{"formula": "dissociation of adsorbed CHNH into HCN* and H* on Al-terminated Al3Ti(110)", "xc": "harmonic transition-state theory on optB88-vdW//rev-vdW-DF2", "remark": "the same calculation in rev-vdW-DF2 missed its lab check on barriers", "log10(k1/s⁻¹), forward step, T = 200 °C": 4.3, "log10(k1/s⁻¹), forward step, T = 300 °C": 5.9, "log10(k1/s⁻¹), forward step, T = 400 °C": 7.1, "log10(k_rev/s⁻¹) at 300 °C, per site at unit coverages": 3.8}
{"formula": "oxygen-vacancy–fluorine complex near the interface of an amorphous HfO2 film on amorphous In3GaZn2O8", "case": "0.5 Å into the amorphous In3GaZn2O8 from interface 2", "xc": "HISS", "remark": "one site in one model; the defect moves or rebonds away from this site; a lower structure may be missing; not checked against measurements", "reaction energy of passivation with F2 as the atomic reservoir, EF at midgap of amorphous In3GaZn2O8 (negative if exothermic) [eV]": -2.77, "passivation reaction energy at the midgap Fermi level of amorphous In3GaZn2O8, HF consumed and 1/2 H2 formed (negative if exothermic) [eV]": 0.27}